r2SCAN ΔSCF gives Sn on Hf's site next to interstitial O in monoclinic HfO2 [P21/c] (charge +2, atom: Hf with 8 O at 2.04 to 2.26 Å, 2.3 Å from the defect) (remark: such values missed their lab check, which had only other elements; the frozen core may make Hf's shifts 10 to 20% too large) a binding-energy shift of the Hf 4f photoemission peak from its position in the defect-free material of 0.72 eV, an initial-state contribution to the Hf 4f core-level shift relative to the perfect crystal of 0.74 eV and a final-state relaxation contribution to the Hf 4f BE shift from the perfect-lattice value of -0.02 eV.
optB86b-vdW on r2SCAN geometries gives vacancy-mediated migration of Ni in molybdenum mononitride (MoN) [#62] (replacing molybdenum, paired with a molybdenum vacancy, with b < c < a) (remark: not checked against measurements; the perfect host can distort, which makes this less sure; activation energies built on it missed their lab check) an activation energy for migration in the [010] direction of 2.46 eV, an E_m (3D), upper bound of 2.93 eV and a peak energy of the highest impurity–vacancy exchange step, measured from the most strongly bound impurity–vacancy pair of 0.85 eV.
r2SCAN + Boltzmann transport with a constant mean free path gives 1T-tantalum carbosulfide (after r2SCAN structural relaxation) (remark: this method missed its lab check; without dispersion, so weakly bound layers or chains may lie too far apart; the mean Hall coefficient's sign depends on the scattering that is assumed; so anisotropic that a polycrystal's value can lie far from the mean; numerically unsure, as it hardly conducts in one direction) an ordinary low-field Hall coefficient R_H for B ∥ a at 295 K (negative for electrons) of -5.23 ×10⁻¹⁰ m³/C, an ordinary weak-field Hall coefficient at 295 K with the field along the c axis (negative for electron-like carriers) of -4.61 ×10⁻¹⁰ m³/C and an ordinary ⟨R_H⟩ (295 K, B → 0, orientation average) of -5.03 ×10⁻¹⁰ m³/C.
r2SCAN+rVV10 with HSE06 band edges predicts that B on Ge's site in α-GeSe [Pnma] (in the growth that favours it most, with chemical potentials relative to the elements of -0.1 eV for B and 0 eV for Ge) (remark: not checked against measurements) has an E_form at the VBM (q = +1) of 0.95 eV, an E_form at the VBM (q = 0) of 1.96 eV, an E_form at the VBM (q = -1) of 2.81 eV and a defect formation energy at mid-gap of 1.63 eV.
ωB97M-V//ωB97X-D3(BJ) gives gas-phase negative ion formation via e⁻ + NiOBr → NiBr + O⁻ (remark: not checked against measurements; unsure, as CCSD(T) disagrees) a 0 K thermochemical threshold energy of 1.66 eV.
rev-vdW-DF2 gives RuH(PF₃)₃* → RuH(PF₃)₂* + PF₃* on Ru(0001) (remark: this method missed its lab check; an earlier saddle may be higher) an energy barrier for the surface reaction from the adsorbed initial state of 0.40 eV.
ωB97M-V//ωB97X-D3(BJ) predicts that the gas-phase abstraction WF6 + H → WF5 + HF (remark: this method missed its lab check on transition metals' reaction enthalpies; strong spin-orbit coupling is left out) has a Δ_rH(298 K) of -72.5 kJ mol⁻¹, a reaction Gibbs energy Δ_rG at 100 °C and 1 bar of -102.5 kJ mol⁻¹, a reaction Gibbs energy Δ_rG at 200 °C and 1 bar of -109.8 kJ mol⁻¹, a reaction Gibbs energy Δ_rG at 300 °C and 1 bar of -116.7 kJ mol⁻¹ and a reaction Gibbs energy Δ_rG at 400 °C and 1 bar of -123.4 kJ mol⁻¹.
r2SCAN on r2SCAN+rVV10 geometries predicts that a self-supporting (100)-cut sheet of tetragonal anatase (I41/amd) TiO₂ made up of 3 layers of cations (no adsorbates) (remark: not checked against measurements; it may have no barrier to the lower form; these methods wrongly put other TiO2 phases below rutile; only metastable) has an energy relative to bulk rutile (P42/mnm) of 607.6 meV per cation.
ωB97X-D3(BJ) predicts that gaseous HfCl(OMe)3⁺ (doublet, cation of: chlorotrimethoxohafnium) has a net Hirshfeld charge on the Hf atom of 0.93 e, a net Hirshfeld charge on the Cl atom of -0.16 e, a lowest Hirshfeld group charge among the methoxy ligands of -0.07 e, a highest net Hirshfeld charge of any OCH3 ligand of 0.38 e, a Hirshfeld N_α − N_β for the Hf atom of 0.01 and a Hirshfeld N_α − N_β for the Cl atom of 0.00.
ωB97X-D3(BJ) gives gaseous SnMe3(SMe)⁺ (doublet, cation of: (methanethiolato)trimethyltin) a net Hirshfeld charge on the Sn atom of 0.59 e, a Hirshfeld group charge of each methyl ligand of -0.01 e, a Hirshfeld charge on the methanethiolato ligand of 0.45 e, a Hirshfeld N_α − N_β for the Sn atom of 0.02, a Hirshfeld spin population per CH3 ligand of 0.02 and a Hirshfeld spin population on the methanethiolato ligand of 0.95.
r2SCAN-D4//ωB97X-D3(BJ) gives the RhCl₂ + CH₃Cl abstraction channel of the gas-phase RhCl₃ + CH₃ reaction (remark: the same calculation in ωB97M-V missed its lab check on activation energies; a ground state's spin is unsure) an enthalpy of activation at 298 K relative to the separated reactants on the quartet path of -73.0 kJ mol⁻¹.
scalar-relativistic r2SCAN gives a two-atom system of uncharged Y and Xe in free space (lowest-energy electronic solution found, interaction potential in units of the bare nucleus–nucleus Coulomb energy) (remark: not checked against measurements) a screening function φ(0.8 Å) of 0.0166, a screening function φ(0.9 Å) of 0.0120, a screening function φ(1 Å) of 0.00901, a screening function φ(1.1 Å) of 0.00688, a screening function φ(1.2 Å) of 0.00530 and a screening function φ(1.3 Å) of 0.00408.
r2SCAN+rVV10 predicts that the reaction Si-Si + H2 → Si-H + H-Si of one molecule with one Si-Si bond in hydrogenated amorphous silicon carbide (SiC:H) with 42% H (modelled as Si40C44H60) (at one 2.49 Å bond picked for a low product, with the attacked Si bonded to 3 C and 1 Si, and the leaving Si to 1 H, 2 C and 1 Si at angles of 96°, 107° and 119° to the bond, in the product) (remark: the glass is a bond-switching model) has a Si(attacked)–Si(leaving) distance of 3.85 Å, a Si···H separation of the attacked centre and the guest molecule's attacking atom of 1.47 Å, a r(attacking H···transferred H) of 2.13 Å and an internuclear distance r from the migrating H to the leaving-group Si of 1.49 Å.
r²SCAN gives a Zn atom (bonded to 5 O; 3.38 Å from the defect) at interstitial H (charge +1; as a hydroxyl; nearest metals Ga at 2.3 Å, Zn at 2.4 Å, Ga at 2.5 Å, Ga at 2.9 Å and In at 3.3 Å) in amorphous In-Ga-Zn oxide (In:Ga:Zn = 2:1:2) (remark: such values missed their lab check; a learned potential made the glass; includes a lasting rearrangement of the glass) a ⁶⁷Zn NMR quadrupolar coupling parameter C_Q of -19.0 MHz and a η (EFG) of 0.82.
r2SCAN+rVV10 predicts that Ti-substituted Pca2₁ ZrO₂, 9.38% of cation sites (zero pressure, one Zr₂₉Ti₃O₆₄ SQS) has a mean Bader charge on Ti atoms of 2.35 e, a mean Bader charge on Zr atoms of 2.69 e and a mean Bader charge on O atoms of -1.33 e.
B2GP-PLYP-D3(BJ)//ωB97X-D3(BJ) predicts that the gas-phase ion-pair formation e⁻ + GaH3(PMe3) → GaH3⁻ + PMe3⁺ + e⁻ (remark: not checked against measurements) has a 0 K thermochemical threshold energy of 8.53 eV.
r²SCAN predicts that a freestanding 0.66-nm-thick (100)-oriented thin film of cobalt monosilicide (CoSi) [#198] (thickness: 12 atomic layers, both terminations: Co/Si, cut 0.87 Å above the next Co/Si layer, top-face adsorbate: H (ordered, 5.2 atoms/nm²), T: 300 K, current: in-plane <100> axis of lower conductance) (remark: not checked against measurements; magnetic here, unlike the bulk, perhaps spuriously; for the clean film: functionals differ widely on its moments) has a ballistic conductance normalized to the clean-film value in the same crystallographic direction of 0.605.
r2SCAN+rVV10 gives a Pca2_1 ZrO₂ (100) slab in vacuum (6 cation layers) (c as the polar axis, biaxial strain of +1.5%, no adsorbates) (remark: not checked against measurements; it may have no barrier to the lower form; only metastable; the k-mesh can miss a band edge) an IP (average of both sides) of 7.42 eV, an electron affinity E_vac − E_C (avg. of both sides) of 3.51 eV and a calculated E_gap (counting any surface states) of 3.91 eV.
r2SCAN with HSE06 band edges predicts that Cl on the As site in CuAu-ordered Ga₀.₅Al₀.₅As [#115] (ordered alloy) (remark: a charge may not be stable; a further charge may be stable) has a lowest value of q among the stable charge states of -1 e.
r2SCAN+rVV10//rev-vdW-DF2 predicts that the reaction acac* → CH3C(CH)O* + CH3CO* on Cu(111) (acac: acetylacetonate) (remark: not checked against measurements) has a ΔE_rxn (species adsorbed separately) of 1.03 eV.
HSE06 ΔSCF on r2SCAN+rVV10 geometries predicts that a C atom (in C3H9Si; bonded to 3 H and Si; C-Si 1.86 Å) of the adsorbed product of the step SiMe3(NMe2) → SiMe3* + NMe2* on clean β-Si₃N₄(0001) surface (coverage 0.67 × 10¹⁴ cm⁻²) (remark: its lab check passed, but had no case like this; the surface is metastable, as it has a lower form; the product may have lower forms) has a BE(C 1s) relative to E_vac of the surface prior to adsorption (single-line experimental calibration) of 289.20 eV.
ωB97M-V/SMD//B3LYP-D4 with no outer waters predicts that [WO₂F₂(OH)₂]2− in water (distorted octahedral structure, 2S + 1 = 1) has a W charge in Knizia's intrinsic atomic orbital scheme of 2.11 e, an IAO atomic charge averaged over the F ligands of -0.71 e, an IAO atomic charge averaged over the oxo O atoms of -0.82 e, an average intrinsic atomic orbital (IAO) charge per OH ligand of -0.52 e and a highest IAO charge on any H atom of 0.387 e.
r2SCAN+rVV10 gives vacancy-compensated antipolar Pbca-Hf₀.₅Zr₀.₅O₂ (6.25 cation% La, 6.25 cation% Ga, 3.12% of O sites vacant) (zero pressure, one Hf₁₄Zr₁₄La₂Ga₂O₆₂ SQS) a mean Bader charge on La atoms of 2.15 e, a mean Bader charge on Hf atoms of 2.72 e, a mean Bader charge on Zr atoms of 2.68 e, a mean Bader charge on Ga atoms of 2.01 e and a mean Bader charge on O atoms of -1.35 e.
r²SCAN gives the Si dangling bond with one back bond each to Ge, O and Si near the SiO₂/Si₀.₅Ge₀.₅(001) interface (Si₀.₅Ge₀.₅ strained to Si) (0.7 Å into the Si0.5Ge0.5 from interface 2, total charge +1, reaction: among the atoms of Si-H + H on an anion, a step that breaks O-H and forms H-H) (remark: one path at one site in one model; the same calculation in HSE06 missed its lab check) a relative IS energy (reference: neutral dangling bond alone + H₂ gas + hole at E_v of Si₀.₅Ge₀.₅) of 0.58 eV and an E_FS relative to isolated DB⁰ + H₂(g) + h⁺ at the Si₀.₅Ge₀.₅ VBM of 0.64 eV.